Simulation summary

Crystal, Space group, System, Functional, Remark, Result
Si(100)-(2×1):H with one H per dimer Si atom, -, "one impact of a neutral 5 eV H atom, normal incidence, aim point 0.1 Å from the highest-lying Si, line–atom distances 0.58 Å (H, 1.4 Å above top) and 0.10 Å (Si, at top), 0 K slab, depth = distance below the highest host atom, negative when above", r2SCAN molecular dynamics, "the total energy wasn't well conserved; one trajectory, not a mean", slab KE at t = 85 fs 2.03 eV; slab KE at t = 205.3 fs 0.68 eV
perovskite superlattice with CaTiO₃ and CaZrO₃ layered parallel to the (111) plane, -, "(m, n) = (1, 1) cation planes, stress σ = 0, SG P21/c, pc axes a ≤ b ≤ c", DFT (PBEsol), the same calculation in r2SCAN+rVV10 missed its lab check, "frequency of the soft mode polarized along a 113 cm^-1; frequency of the b-polarised soft phonon 180 cm^-1; frequency of the c-polarised soft phonon 180 cm^-1; relative weight of the soft mode in the phonon part of the permittivity (E ∥ a) 0.34; fractional soft-mode contribution to ε_ion along b 0.34; soft-mode fraction of the ionic dielectric tensor component ε_ion,cc 0.34"
zinc-blende ZnS, -, "vacancy-H pair (V_S–Hᵢ), charge -1, atom: S with 4 Zn at 2.31 to 2.69 Å, 3.6 Å from the defect", PBEsol ΔSCF on r2SCAN geometries, "such values missed their lab check, which had only other elements", change in sulfur 2p binding energy from its perfect-crystal value -0.56 eV
amorphous Ga-Zn-O with Ga:Zn = 1:5, -, "O atom (bonded to 4 Zn; 3.17 Å from the defect) at an O vacancy (charge +2; the missing O was bonded to 1 Ga and 2 Zn; nearest metals Ga at 1.8 Å, Zn at 2.1 Å, Zn at 2.5 Å, Zn at 3.2 Å and Zn at 3.6 Å)", r2SCAN meta-GGA, "not checked against measurements; a learned potential made the glass; without the cell's charged background, about 0.2 eV higher per unit of positive charge; with the core hole its sign may differ", initial-state O 1s binding energy relative to the average for oxygen in the defect-free film 0.10 eV; initial-state O 1s core-level binding energy shift relative to the same atom in the defect-free structure 0.24 eV
"AlN with dual cation substitution by Ca (16.7%) and Zr (16.7%) in the layered-hexagonal (h-BN-type) phase, layers held planar", -, "on a wurtzite-phase (0001) template at -2% epitaxial strain, single quasirandom Al₃₂Ca₈Zr₈N₄₈ supercell", HSE06 on r2SCAN+rVV10 geometries, this method missed its lab check, calculated band-gap energy (counting any defect levels) 2.43 eV
gaseous Bi2Br6 in the saturated vapor over solid BiBr3, -, "layered structure, space group C2/m, 2 formula units per primitive cell", r2SCAN-D4//rev-vdW-DF2, the same calculation in rev-vdW-DF2 missed its lab check on differences between like compounds; melting and decomposition are ignored, vapour-phase mole fraction at the temperature where the vapour pressure reaches 1 Torr 2.1e-05
bixbyite In₂O₃, Ia-3, "Sn-vacancy pair (Sn_In–V_In), 6-fold O-coordinated In site (mean distance 2.18 Å) and 6-fold O-coordinated In site (mean distance 2.19 Å), total magnetic moment 2 μB for q = +2 and 1 μB for q = +1", HSE06 + one-dimensional multiphonon theory, "the carrier changes its orbital on the way; the host also self-traps holes; from an extrapolated curve; the repulsion is overstated; such values missed their lab check badly, and real capture can be far faster", "direct non-radiative multiphonon capture cross-section for holes at room temperature, defect initially in charge state +1 1.1e-20 cm²; direct non-radiative multiphonon capture cross-section for holes at 150 K, defect initially in charge state +1 1.9e-22 cm²; direct non-radiative multiphonon capture cross-section for holes at 450 K, defect initially in charge state +1 7e-20 cm²; direct multiphonon hole capture coefficient at room temperature for the defect in charge state +1 5.6e-14 cm³/s; E_a(σ_p) near 300 K, q = +1 before capture 0.13 eV"
orthorhombic IrSi, Pnma, "P trapped at a vacancy of Ir, P with 5 Ir neighbors, one Si vacates its site to form the antisite Si_Ir", r2SCAN meta-GGA, "rough, from a coarse k-mesh", trace of the relaxation volume tensor 4.2 Å³
adlayer of NiCp on Al-terminated NiAl(100), -, A = 1.0 nm², rev-vdW-DF2, -, "work function Φ at 4.0 nm⁻² 3.70 eV; Δq_Bader per adsorbate (mean, negative for electron gain) at 4.0 nm⁻² -1.44 e"
zinc-blende GaSb, F-43m, "Cu on Ga's site, net spin 1 μB at charge -1 and 0 μB at charge -2", DD-r2SCAN, "depends on the cell's size; such barriers missed their lab check, and real ones can be far lower", "classical thermal barrier for electron capture from the 1D configuration-coordinate model, starting charge state -1 0.67 eV; Marcus barrier height for electron trapping at the defect with charge -1 1.27 eV; ΔE_b for h⁺ capture (Marcus), initial charge state -2 0.47 eV"
Ag on one Si site 5.1 Å below the Si-terminated C49-TiSi₂(021) surface, -, a < c < b axis convention, rev-vdW-DF2, the real surface would probably be partly covered by its own adatoms, height of the silver atom over the uppermost atoms of the pristine surface -5.11 Å; Ag offset from the lattice site 0.04 Å; shortest d(Ag–Si) 2.55 Å; shortest d(Ag–Ti) 2.74 Å; AIM atomic charge q_Ag -0.61 e; maximum atomic displacement d_max in the host 0.14 Å
theta-Al₂O₃, -, "Auᵢ migration, path: the lowest for long-range travel along one line, charge +1", HSE06 hybrid DFT, a rival form or path lies close; not checked against measurements, "volume of migration, defined as +∂E_m/∂p 0.9 Å³; dE_m/dε for in-plane biaxial strain, (001) plane (ε > 0 in tension) -11 meV/%; change in migration barrier per unit tensile strain, uniaxial stress along [100] 34 meV/%"
amorphous Ga₂O₃, -, "Ga atom (bonded to 4 O; 3.05 Å from the defect) at an O vacancy holding one H (charge -1; as H on metal; the missing O was bonded to 3 Ga; nearest metals Ga at 1.9 Å, Ga at 2.0 Å, Ga at 2.2 Å, Ga at 3.0 Å and Ga at 3.2 Å)", HSE06 on r2SCAN geometries, such values missed their lab check; a learned potential made the glass; metals trap two of the electrons, ⁷¹Ga quadrupolar coupling constant C_Q -20.6 MHz
C-type Y₂O₃, -, "Hf-vacancy pair (Hf_Y–V_O), charge 0, spin 1/2, on the Y site with 6 O at a mean 2.28 Å, about C1 symmetry, nucleus: O with 4 Y at 2.24 to 2.31 Å, 4.46 Å from the atom with the most spin", DD-PBE0 on HSE06 geometries, -, isotropic ¹⁷O hyperfine constant A_iso -7.72 MHz; electron–nuclear dipolar coupling constant T for ¹⁷O (A∥ = A_iso + 2T) -1.89 MHz; ¹⁷O nuclear quadrupole coupling e²Qq/h -0.77 MHz; Voronoi spin population of the atom 0.037 electrons
bare W(110), -, "band of the antisymmetric W-C stretch of C bonded to O, Ru and three W (one mode per cell) at the reacting site after the step Ru(dmbd)(CO)3 → Ru(dmbd)(CO)2* + CO* (dmbd = 2,3-dimethylbutadiene), 1.1 nm² cell", DFT (PBEsol), such values missed their lab check in r2SCAN+rVV10; the product may have lower forms, harmonic vibrational wavenumber ν̃ 466 cm^-1
the reaction Rh(CH2CHCHCH2)(Cp)* → Rh(CH2CHCHCH2)* + (Cp)* on Rh(111) precovered with 1.9 (Cp) per nm², -, 1.57 nm² cell, harmonic transition-state theory on optB88-vdW//rev-vdW-DF2, "the same calculation in rev-vdW-DF2 missed its lab check on clean surfaces' barriers; an adsorbate's ring lies on the surface, and has nearly left its metal; an adsorbed state may be short-lived; no saddle, as the path falls straight to the products; may be too fast, as any rise to the separated fragments isn't counted", log₁₀ of the forward rate constant k_f (s⁻¹) at 200 °C 12.7; log₁₀ of the forward rate constant k_f (s⁻¹) at 300 °C 12.7; log₁₀ of the forward rate constant k_f (s⁻¹) at 400 °C 12.7